## RuHOF3 adsorbed on Ru(0001)
rev-vdW-DF2 results
shortest Ru(adsorbate)–Ru(surface) bond length: 2.45 Å
minimum adsorbate–surface F–Ru distance: 2.05 Å
minimum adsorbate–surface H–Ru distance: 1.88 Å
minimum adsorbate–surface O–Ru distance: 2.02 Å
longest Ru-F bond length in the adsorbate: 2.38 Å
internal Ru-H bond length of the adsorbate: 1.67 Å

## near-interfacial O_i defect in an a-HfO2/a-InGaZn4O7 stack, at a depth of 4.3 Å in amorphous HfO2 from interface 1, bonded to 2 Hf + 1 O for q = +2 and to 3 Hf for q = -2
HSE06 results
remark: one site in one model
net spin moment of the cell at charge -2: 0.00 Bohr magnetons
shortest interatomic distance from the O atom to a bonded neighbour, Hf, charge state -2: 2.02 Å
IAO charge of the O atom, charge state -2: -0.75 e

## titanium disilicide (Cmcm, #63), antisite Ti on the Si sublattice, 4c Si position, closest atom Si at 2.38 Å
LAK + defect scattering theory results
remark: not checked against measurements
direction-averaged residual resistivity per atomic percent in the dilute limit: 38.6 μΩ cm per at.%

## SiCl2I(ads) → SiCl2(ads) + I(ads) on hexagonal MoSi2(10-11) (Si termination)
optB88-vdW//rev-vdW-DF2 results
remark: not checked against measurements; the surface itself rearranges
ΔE_rxn (species adsorbed separately): -0.79 eV

## clean RuAl(110), O atom (in O3Ru; bonded to Ru) of reacted RuO4 (split into O2Ru (on Al and Ru) and 2 × O (on Al and Ru)), θ = 1.00 nm⁻²
r2SCAN on r2SCAN+rVV10 geometries results
remark: other products may be lower
ground-state partial charge on O from Bader analysis: -0.60 e
Bader charge on O in the core-hole state, including the charge of the hole: -0.50 e
adsorbate Bader electron gain in the core-hole state (overstates charge transfer): 1.00

## InGaZnO4 (amorphous, quench rate = 270 K/ps), O atom (bonded to 3 In; 3.82 Å from the defect) at an O vacancy holding two H (charge 0; as two H on metals; the missing O was bonded to 2 In, 1 Ga and 1 Zn; nearest metals Ga at 1.8 Å, In at 2.2 Å, In at 2.3 Å, Zn at 2.3 Å and In at 3.6 Å)
r2SCAN results
remark: not checked against measurements; a learned potential made the glass; with the core hole its sign may differ
initial-state O 1s binding energy relative to the average for oxygen in the defect-free film: -0.61 eV
initial-state O 1s core-level shift (CLS) from the same atom's binding energy in the pristine structure: -0.01 eV

## Si-O bond-breaking step in the wet etch of Si(CH3)3-OSiH3 (low-k organosilicate glass cluster model) by aqueous F⁻ with NH4⁺, 1 M pre-complexed etchant, +3 explicit H2O, associative route
r2SCAN-D4/SMD//B3LYP-D4 results
remark: this method missed its lab check
free energy of the pre-reaction complex with respect to the isolated reactants at 25 °C: 30.2 kJ mol⁻¹
Gibbs energy of activation Δ‡G for TS1 measured from the isolated reactants (formation of the Si-F bond, 25 °C): 84.0 kJ mol⁻¹
ΔG(INT) vs. separated reactants (adduct, 25 °C): 76.6 kJ mol⁻¹
ΔG of TS2 vs. separated reactants (Si–O cleavage, 25 °C): 75.7 kJ mol⁻¹
relative free energy of the product complex (PC) at 25 °C, with the sum of the isolated reactants set to zero: 40.3 kJ mol⁻¹

## gaseous Mo(iPr)Cl5, name: pentachloro(isopropyl)molybdenum
ωB97M-V//ωB97X-D3(BJ) results
Cl 3p AO contribution to the ionized MO (vertical ionization): 54 %
Mo 4d AO contribution to the ionized MO (vertical ionization): 23 %
C 2p AO contribution to the ionized MO (vertical ionization): 17 %
RMS radius of the orbital vacated by vertical ionization: 2.1 Å

## Si2N2O (Cmc21), F on O's site, charge +1
r2SCAN results
q_Bader(Si) for one atom 3.7 Å from the defect center: 3.13 e

## isolated neutral Co–Ru diatomic system, energy: CM frame, scattering: classical, potential: repulsive part, state: lowest found
scalar-relativistic PBE0 results
remark: not checked against measurements
momentum-transfer cross section at 100 eV: 3.64 Å²
momentum-transfer cross section at 300 eV: 2.37 Å²
momentum-transfer cross section at 1000 eV: 1.37 Å²
momentum-transfer cross section at 3000 eV: 0.740 Å²

## aqueous cleavage of the Si-O bond of Si(OH)3-OGe(OH)3 (a cluster model of SiGe's oxide) by water (helped by H3PO4), 3 additional explicit water molecules, 1 M etchant, associative pathway, not the lowest path found
PBE0-D3(BJ)/SMD//B3LYP-D4 results
remark: this method missed its lab check
free energy of activation ΔG_act (25 °C, max. rise from reactants or any prior minimum): 75.4 kJ mol⁻¹

## Si3N4/Al0.25Ga0.75N stack with interfaces on the polar Al0.25Ga0.75N faces, model's only Si atom bonded to five N in the amorphous Si3N4 in a stack
PBEsol on HSE06 geometries results
remark: atoms' shifts narrowly missed their lab check; one small model of the interface; the frozen core made Si's shifts 12% too large in test molecules
Si 2p binding energy shift without final-state screening, with zero at the mean line inside the amorphous Si3N4 film: 0.46 eV